DFT results

α-cristobalite SiO2(101) with 4.9 single silanols per nm², adsorbed product of the step O-HfI3* + H2O → O-HfI2(OH)* + HI (earlier: HfI4 binds at O-H and loses I as HI), coverage 0.61 per nm²; r2SCAN on r2SCAN+rVV10 geometries (remark: the product may have lower forms); adsorption-induced vacuum level shift ΔE_vac (relative to the surface without adsorbate) 0.19 eV